Computed values

## ordered Hf0.75Zr0.25S2 (space group R-3m, rhombohedral)
TPSSh results
remark: doubtful: it includes the strain energy of another functional's geometry
E_mix (ref. HfS2 and ZrS2, both R-3m): 0.591 meV atom⁻¹